First-principles data

Crystal, Space group, Case, Theory, Remark, Ionization potential [eV], experiment
CsK₂Cl₃ (010), #71, slab thickness = 9.8 Å, GGA-PBEsol, -, 5.99, -
CaPb₂O₂Cl₂, -, 2D sheet, HISS, -, 7.25, -
AgAsO₃ (112̄0), #148, slab thickness = 9.8 Å, HISS, -, 7.92, -
SrAl2TiO6, C2/c, "(010) surface, 11.0 Å film", AM05, -, 6.29, -
HgS (100), #59, slab thickness = 8.4 Å, GGA-PBEsol, -, 5.78, HgS (phase not stated): ionisation energy = 5.9 eV (photoelectric threshold)
CuNiO₂ (100), #12, slab thickness = 9.7 Å, r2SCAN+rVV10, doubtful, 5.07, -
Rb₅Au₃O₂ (100), #55, slab thickness = 11.0 Å, r²SCAN, -, 2.64, -
BaPb₂C₂O₆F₂, #166, "2D sheet, 2-layer slab", HSE12s, -, 6.09, -
Sb₂SeTe₂, #11, "2D sheet, 2-layer slab", r2SCAN+D3(BJ), -, 5.02, -
Mg2V2O7, C2/m, "(110) surface, 5.0 Å film", r²SCAN, -, 7.82, -
VCl₃, #162, "2D sheet, layer count 1", r²SCAN, -, 6.64, -
InClBr₂, #1, "2D sheet, 2-layer slab", HSE06+D3, -, 8.31, -
NbS₂Br₂, #12, "2D sheet, 2-layer slab", MVS, -, 5.95, -
ZnVO₃ (010), #63, slab thickness = 5.1 Å, PBEsol+U+SOC, -, 6.58, -
HgZn₂Se₃ (010), #9, slab thickness = 18.5 Å, r²SCAN, -, 5.80, -
ordered HfS₁.₆Se₀.₄, #12, "2D sheet, layer count 1", mTASK, -, 6.53, -